[DFT-HSE06] LiAl5S4Se4 (P-42m): formation energy per atom = -1.13 eV per atom
[rev-vdW-DF2] monoclinic Pd4Te3SeI8 (Cm): formation energy per atom = -0.45 eV per atom